We ran HSEsol on Sc4GaAl2N7 [Cm] and found that its calculated widest gap near the Fermi level is 1.773 eV and its calculated gap between filled and empty levels is 1.773 eV.